Simulation summary

Formula & System & Functional & Remark & Result \\
\hline
amorphous Al2O3 with 7.2 OH/nm² & GaCl3 adsorbed on a full inhibitor layer of (dimethylamino)trimethylsilane (bound by SiMe3(NMe2) + H* → SiC3H9* + C2H7N; 2.7 per nm²), A = 1.11 nm² per cell & r²SCAN+rVV10 & not checked against measurements; one patch of a glass that a learned potential made; the slab has a lower form & molecular adsorption energy (negative if bound) -1.33 eV \\
amorphous indium gallium zinc oxide with an atomic ratio of In:Ga:Zn = 1:1:4 & In atom (bonded to 6 O; 3.98 Å from the defect) at interstitial H (charge +1; as a hydroxyl; nearest metals Zn at 2.3 Å, Ga at 2.5 Å, Zn at 2.5 Å, In at 2.6 Å and Zn at 2.9 Å) & LAK on r²SCAN geometries & such values missed their lab check, which had only other elements; a learned potential made the glass; includes a lasting rearrangement of the glass & quadrupole coupling C_Q of ¹¹⁵In -338 MHz \\